DFT results

Compound & Symmetry & Case & Theory & Result & experiment \\
\hline
Pt4Co3Fe9 & Pm-3m & - & DFT-r2SCAN & density 11.68 g/cm³; energy above competing phases 85 meV/atom; cohesive energy 5.11 eV/atom; states at Fermi level 0.89 per eV per atom & - \\
AlMn6Nb2Ti3 & P-3m1 & - & DFT-PBEsol & shear modulus 80 GPa; Young's modulus 213 GPa & - \\
Ti2Fe2Co2SnGe & P-4m2 & - & DFT-r2SCAN & calculated band gap 0.00 eV & - \\
CoNi2MgO6 & R3 & - & r2SCAN+U & net magnetic moment 0.00 μB/atom & - \\
In4AsS3 & I4/mmm & - & DFT-r2SCAN & volume 22.3 Å³/atom & - \\
SnTlO3 & R-3 & - & r2SCAN with spin-orbit coupling & inversion energy by r2SCAN (negative if inverted) -0.45 eV & - \\
TiO2(B) & - & nonmagnetic calculation & DFT-r2SCAN & formation energy -3.33 eV/atom & TiO2 (tetragonal (γ)): formation enthalpy = -944 kJ/mol (298 K) \\
CaCO3 & C2/c & - & DFT-r2SCAN & density 3.00 g/cm³; energy above competing phases 247 meV/atom; cohesive energy 5.83 eV/atom & CaCO3 (R-3c): cohesive energy = 2849.3 kJ/mol (298 K, enthalpy of atomisation at 298.15 K); CaCO3 (vaterite): density = 2.645 g/cm³ (298 K) \\
ZnSr2SiS5 & P21 & - & DFT-r2SCAN & formation energy -1.58 eV/atom & - \\
Au4Cu2O3 & Amm2 & - & DFT-r2SCAN & volume 13.2 Å³/atom & - \\
CaCu2AuTc4O12 & Immm & - & r2SCAN+U & formation energy -1.57 eV/atom & - \\
InCuZr & F-43m & - & DFT-r2SCAN & net magnetic moment 0.00 μB/atom & - \\
CdGeN2 & Pna21 & - & DFT-r2SCAN & bulk modulus 163 GPa & - \\
Ga2CuSi2N5 & P-6m2 & - & DFT-r2SCAN & net magnetic moment 0.00 μB/atom & - \\
Tm2GeTe4 & Pc & - & r2SCAN+rVV10 & density 6.97 g/cm³; energy above competing phases 20 meV/atom & - \\
AlGaLa & P6/mmm & - & DFT-r2SCAN & net magnetic moment 0.00 μB/atom & - \\